Simulation summary

Compound, Space group, Case, Method, Remark, Result
MgAs2, #98, "Li atom occupying a Mg lattice site, 1-in-16 replacement", vdW-DF, doubtful: it includes the strain energy of another functional's geometry, energy of substitution 0.83 eV
Ta8V8Fe5Co3, #89, -, DFT-LDA, doubtful: it includes the strain energy of another functional's geometry, formation energy from the elements -0.11 eV/atom
beta-silver gallium oxide, -, "Pb atom occupying a Ga lattice site, 1-in-8 replacement", r²SCAN+rVV10, -, energy of substitution 3.48 eV
In2BiS4, #74, -, OFR2, -, theoretical bandgap energy 0.00 eV
NiAgF2, R-3m, "(11-20) surface, 8.7 Å film", r2SCAN meta-GGA, -, theoretical bandgap energy 0.00 eV
yttrium tantalate (YTaO4), #109, "(110) facet, 12.2 Å thick film", HSE06 hybrid DFT, -, conduction band minimum below the vacuum level 2.95 eV
Mn2Rh2CoIrSi2, #115, -, DFT (PBEsol), -, electronic density of states near the Fermi level (within about 0.4 eV) 0.522 states/eV per atom; spin polarisation near the Fermi level -0.72 %; highest spin magnetic moment among all atomic sites 3.459 μ_B; energy relative to the composition-weighted average of MnRhCoSi and MnRhIrSi in their F-43m forms 1.333 meV atom⁻¹
SrRuNiSi2, I-4m2, "(100) surface, 6.0 Å film", r2SCAN meta-GGA, -, surface energy 1.56 J m⁻²
Ca2BiAsO6, #36, -, HSE06 hybrid DFT, -, theoretical widest band gap in the vicinity of the Fermi level 4.548 eV; theoretical E_LUMO − E_HOMO 4.548 eV
Cu3Nb2O8, #2, "Ti atom occupying a Nb lattice site, 1-in-4 replacement", DFT (PBEsol), not the ground state, energy of substitution 0.13 eV
Sr4SnS5, #87, -, r2SCAN meta-GGA, -, cell length a 9.511 angstrom; unit-cell edge length c 6.001 angstrom; D_calc 3.851 g/cc; nearest-neighbor distance averaged over all atoms 2.993 angstrom; average nearest-neighbor distance around Sr (CN = 6) 3.009 angstrom
Sr2HfPt4Ge3, #21, -, r2SCAN meta-GGA, -, electronic density of states near the Fermi level (within about 0.4 eV) 0.547 states/eV per atom
Ba2BiSb3, #12, -, rev-vdW-DF2, doubtful: it includes the strain energy of another functional's geometry, energy relative to the composition-weighted average of BaBi2 and BaSb2 in their Fd-3m forms -0.149 meV atom⁻¹
GaAlSb2, I-42d, "(110) surface, 4.3 Å film", DFT (PBEsol), -, ionization potential 4.99 eV
BaIrRhB2, #119, -, SevenNet-l3i5 (machine-learned potential), -, lowest zone-centre optic mode frequency (negative when imaginary) 44.56 cm⁻¹
RuPdGaAl, #216, "Sn atom occupying a Ga lattice site, 1-in-8 replacement", HSE06 hybrid DFT, doubtful: it includes the strain energy of another functional's geometry, energy of substitution 1.44 eV
ordered In0.8Ga0.2P0.8As0.2, #119, "neutral As-on-In antisite (next to 4 P), simulation box of 30 atoms", HSE06 hybrid DFT, -, theoretical widest band gap in the vicinity of the Fermi level 0.635 eV; theoretical E_LUMO − E_HOMO 0.635 eV
GaSF, P3m1, -, HSE06+D3(BJ), -, theoretical bandgap energy 4.60 eV
Co5Ge, Cmmm, "neutral Co vacancy (site 3 of 3), 36-atom cell, Co-rich", HSE06 hybrid DFT, doubtful: it includes the strain energy of another functional's geometry, E_form 1.25 eV
Ir2CoAl, #156, "(11-20) facet, 4.1 Å thick film", PBEsol+DMFT, -, maximum PM-phase persistent d-shell moment 0.936 μ_B; instantaneous d-shell moment (maximum over sites) 1.625 μ_B; effective mass enhancement 1.854
BaTiAs2O8, #147, -, r2SCAN meta-GGA, -, average volume per atom 14.4 Å3/atom
LaScNi2Ga2, P-3m1, "(10-10) surface, 3.7 Å film", r2SCAN meta-GGA, -, nearest-neighbor distance averaged over all atoms 2.511 angstrom; slab thickness between the outermost nuclei 2.929 angstrom; minimum distance between any two atoms 2.308 angstrom
NaAu3Co4O8, #44, -, DFT (PBEsol), doubtful: the cell and its end members may not have kept one structure, energy relative to the composition-weighted average of AuCoO2 and NaCoO2 in their P63/mmc forms 46.65 meV atom⁻¹
Mg2Ni4C, #141, "(001) facet, 5.6 Å thick film", r2SCAN meta-GGA, -, vacuum work function 4.11 eV
SrCu2Al3, #63, "Sn atom occupying an Al lattice site (7-fold site), 1-in-12 replacement", HSEsol, -, electronic density of states near the Fermi level (within about 0.4 eV) 0.172 states/eV per atom
Hf2Ni4ZnGa, -, "(10-10)-cut slab, thickness ~10 Å, Pd replacing the outermost Ni atoms", DFT (PBEsol), -, electronic density of states near the Fermi level (within about 0.2 eV) 0.526 states/eV per atom
YRuAl11, #12, -, r2SCAN meta-GGA, -, electronic density of states near the Fermi level (within about 0.4 eV) 0.388 states/eV per atom
LiScAuAl, F-43m, "(110) surface, 6.8 Å film", HSE06 hybrid DFT, -, vacuum work function 3.27 eV
ordered AlP0.875As0.125, #38, "Pb atom occupying an Al lattice site (site 6 of 6), 1-in-16 replacement", r2SCAN meta-GGA, -, theoretical widest band gap in the vicinity of the Fermi level 1.034 eV; theoretical E_LUMO − E_HOMO 0.000 eV
Hf3Ru2Ni, #123, "(110) facet, 4.5 Å thick film", HSE06 hybrid DFT, -, vacuum work function 3.98 eV
Pd2AuBi4, #166, "(10-11) facet, 7.8 Å thick film", HISS, doubtful: it includes the strain energy of another functional's geometry, surface energy 0.42 J m⁻²
W2CrSe4Te2, P3m1, -, DD-RSH-CAM, not the ground state; doubtful, theoretical widest band gap in the vicinity of the Fermi level 1.193 eV